At the DFT-HSE06 level, Sc4SbBi3 (space group P2/c) (remark: doubtful: it includes the strain energy of another functional's geometry) shows a ΔE_f of -0.93 eV atom⁻¹.
According to DFT-r2SCAN, InGaWO6 (space group P-421m) has a ΔE_f of -2.08 eV atom⁻¹.
At the r2SCAN-L level, Co4Zn (space group I4/m) (remark: doubtful: it includes the strain energy of another functional's geometry) shows a ΔE_f of 0.03 eV atom⁻¹.
At the DFT-r2SCAN level, Mo2TaNbAs6 (space group Cm) shows a ΔE_f of -0.37 eV atom⁻¹.
According to TPSS, Ta4ReMo2Ir (space group Pmmm, no. 47) (remark: doubtful: it includes the strain energy of another functional's geometry) has a ΔE_f of -0.38 eV atom⁻¹.
According to WC, MgIn2SiO6 (space group I4/m, no. 87) has a ΔE_f of -2.05 eV atom⁻¹.
According to SOGGA, HfAgAu3 (space group Amm2, no. 38) has a ΔE_f of -0.30 eV atom⁻¹.
At the DFT-r2SCAN level, Mg2Cd4SSe5 (space group P1, no. 1) shows a ΔE_f of -1.00 eV atom⁻¹.
At the PBEsol+D3 level, LaH2Cl (space group R-3m, no. 166) (remark: doubtful: it includes the strain energy of another functional's geometry) shows a ΔE_f of -1.40 eV atom⁻¹.
According to DFT-PBEsol, ordered AlTa0.5Nb0.5O4 (space group Cm, no. 8) has a ΔE_f of -2.95 eV atom⁻¹.
At the TPSS level, Cd3InGaO6 (space group R3m, no. 160) (remark: doubtful: it includes the strain energy of another functional's geometry) shows a ΔE_f of -1.32 eV atom⁻¹.
At the PET-OMat-S (machine-learned potential) level, ordered Na2AlScTe1.5Se2.5 (space group Cm, no. 8) shows a ΔE_f of -1.10 eV atom⁻¹.
According to DFT-r2SCAN, MgLaGa2Al (space group I-4m2, no. 119) has a ΔE_f of -0.56 eV atom⁻¹.
At the PET-MAD-S 1.6 (machine-learned potential) level, ordered ZrPdCuGa0.5Al0.5 (space group P-4m2, no. 115) shows a ΔE_f of -0.59 eV atom⁻¹.
At the DFT (LDA) level, BaSrMgH6 (space group P3m1, no. 156) shows a ΔE_f of -0.59 eV atom⁻¹.
According to HSE06+D3(BJ), a sheet of HfVSe3Te (space group Cm) (1 layer) (remark: doubtful: it includes the strain energy of another functional's geometry) has a ΔE_f of -0.87 eV atom⁻¹.
At the DFT (LDA) level, GeBi2S2Te2 (space group R3m, no. 160) shows a ΔE_f of -0.26 eV atom⁻¹.
According to SevenNet-0 (machine-learned potential), Sr2CdO3 (space group P-3m1) has a ΔE_f of -2.18 eV atom⁻¹.
According to PET-OMat-S (machine-learned potential), Hf4Cu4Ge2Si2BiSb3 (space group Fmm2, no. 42) has a ΔE_f of -0.24 eV atom⁻¹.
At the BEEF-vdW level, ordered CSi0.5Ge2.5 (space group Pm, no. 6) shows a ΔE_f of 0.39 eV atom⁻¹.
At the DFT-r2SCAN level, PdNiGe2 (space group P21/m) shows a ΔE_f of -0.33 eV atom⁻¹.
According to PET-OMAD-S (machine-learned potential), Cs2I3Br (space group Cm) has a ΔE_f of -1.29 eV atom⁻¹.
According to SOGGA, ordered In0.25Ga0.75P0.25As0.75 (space group R3m, no. 160) (remark: doubtful: it includes the strain energy of another functional's geometry) has a ΔE_f of -0.22 eV atom⁻¹.
At the HSE06+D3(BJ) level, ordered TiI2.5Br0.5 (space group Amm2, no. 38) (remark: doubtful: it includes the strain energy of another functional's geometry) shows a ΔE_f of -1.30 eV atom⁻¹.
At the HSE06+D3(BJ) level, TaNiTe2 (space group Pmna) (remark: doubtful: it includes the strain energy of another functional's geometry) shows a ΔE_f of -0.46 eV atom⁻¹.
According to DFT-HSE06, BaAgSi (space group Immm, no. 71) (remark: doubtful: it includes the strain energy of another functional's geometry) has a ΔE_f of -0.32 eV atom⁻¹.
According to PET-MAD-S 1.6 (machine-learned potential), Nb12Cu3Pb (space group Fm-3) has a ΔE_f of 0.09 eV atom⁻¹.
At the DFT-HSE06 level, YScAlInN4 (space group P2/m, no. 10) shows a ΔE_f of -1.16 eV atom⁻¹.
At the DFT-r2SCAN level, Lu3ScNb4Si4 (space group I4mm, no. 107) shows a ΔE_f of -0.69 eV atom⁻¹.
At the DFT-PBEsol level, Sr2Ag2ZrSe5 (space group C2/m, no. 12) shows a ΔE_f of -1.22 eV atom⁻¹.
At the DFT-PBEsol level, Cu2ZnSiS3Te (space group Cm, no. 8) shows a ΔE_f of -0.44 eV atom⁻¹.
At the DFT-PBEsol level, AgZn2GaO4 (space group I-42m) shows a ΔE_f of -1.29 eV atom⁻¹.